Simulation summary

crystal; case; theory; remark; ²H C_Q [MHz]; asymmetry ηQ of the quadrupole coupling tensor
low-density non-crystalline InGaZnO4 (mass density 5.53 g/cm³); "H atom (neighbours Ga at 1.55 Å (which has 3 O); nearest O at 2.60 and 2.66 Å) at an O vacancy holding one H (charge -1; as H on metal; the missing O was bonded to 1 Ga and 2 Zn; nearest metals Ga at 1.6 Å, Zn at 2.4 Å, Zn at 2.8 Å, Zn at 3.3 Å and Ga at 3.3 Å)"; LAK on r2SCAN geometries; "such values missed their lab check, which had only other elements; a learned potential made the glass; metals trap two of the electrons, and in HSE06 such forms are almost never as stable as charge +1"; 0.081; 0.09